Simulation summary

Calculations on SrMg6Al2 (P4/mmm) with r2SCAN+SOC (remark: doubtful: it includes the strain energy of another functional's geometry) yield a formation enthalpy of -0.08 eV per atom. Calculations on La2CoPtGe4 (Amm2) with SevenNet-0 (machine-learned potential) yield a formation enthalpy of -0.84 eV per atom. With PET-OMat-S (machine-learned potential), we obtain for AuBi2Te (R-3m) a formation enthalpy of -0.06 eV per atom. Calculations on RhIn2 (I4/mcm) with DFT-HSE06 (remark: doubtful: it includes the strain energy of another functional's geometry) yield a formation enthalpy of -0.50 eV per atom. Calculations on CaScSe2 (R-3m) with mBEEF (remark: doubtful: it includes the strain energy of another functional's geometry) yield a formation enthalpy of -1.88 eV per atom. With DFT-PBEsol, we obtain for Be2MgZn5S8 (Amm2) (remark: doubtful: it relaxed to a cell whose proportions differ from the given one's by over 8%) a formation enthalpy of -0.94 eV per atom. With SG4, we obtain for Cs2CaClI3 (Immm) (remark: doubtful: it includes the strain energy of another functional's geometry) a formation enthalpy of -1.79 eV per atom. Calculations on ordered Zr0.5Ti0.5Sb (P21) with DFT-r2SCAN yield a formation enthalpy of -0.65 eV per atom.